Task: estimate the rev-vdW-DF2 result for Co/Si-terminated CoSi(100) with one Co atom 3.0 Å below the surface replaced by Sb (remark: run without spin, though it may be magnetic; metastable, as a structure with a displaced host atom lies over 1 eV lower).
Answer: h_Sb above the clean-surface top atomic plane -2.72 Å, off-centre displacement of the antimony atom 0.36 Å, d_min(Sb–Co) 2.49 Å, d_min(Sb–Si) 2.62 Å, Bader charge of the antimony atom 0.29 e and max. host atom displacement 0.73 Å

Q: What does scalar-relativistic MP2 give for a pair of neutral Pt and Bi atoms in vacuum (zero of energy at infinitely separated atoms, lowest electronic state obtained) (remark: not checked against measurements; lacks spin-orbit coupling, which matters here)?
A: The interatomic potential at 2 Å is -0.282 eV, the interatomic potential at 2.2 Å is -2.776 eV and the interatomic potential at 2.4 Å is -3.206 eV.

Task: estimate the r²SCAN result for a Ga atom (bonded to 4 O; 3.69 Å from the defect) at an O vacancy holding one H (charge -1; as H on metal; the missing O was bonded to 1 In, 1 Ga and 2 Zn; nearest metals Ga at 1.5 Å, In at 1.9 Å, Zn at 2.2 Å, In at 3.0 Å and In at 3.6 Å) in a-In–Ga–Zn–O with cation ratio In:Ga:Zn = 2:1:2 (remark: such values missed their lab check; a learned potential made the glass; metals trap two of the electrons, and in HSE06 such forms are almost never as stable as charge +1).
Answer: ⁷¹Ga NMR quadrupolar coupling parameter C_Q 12.5 MHz and EFG asymmetry parameter η 0.84

Q: What does r2SCAN ΔSCF give for an O atom (of a hydroxyl; neighbours Zn at 2.06 Å (which has 5 O), Ga at 2.11 Å (5 O), In at 2.49 Å (6 O); H at 0.970 Å; 0.97 Å from the defect) at interstitial H (charge -1; as a hydroxyl; nearest metals Zn at 2.5 Å, Ga at 2.5 Å, In at 2.7 Å, In at 2.8 Å and Ga at 3.0 Å) in amorphous In-Ga-Zn oxide (In:Ga:Zn = 3:2:1) (remark: a learned potential made the glass; metals trap two of the electrons, and in HSE06 such forms are almost never as stable as charge +1; without the cell's charged background, about 0.2 eV higher per unit of positive charge)?
A: The O 1s core-level shift (CLS) from the mean O binding energy in the pristine film is 0.64 eV.